Bi3AsS3Te3 in Pm; r2SCAN+D3(BJ); lowest optical phonon at the zone centre (negative if imaginary): -150.8 cm⁻¹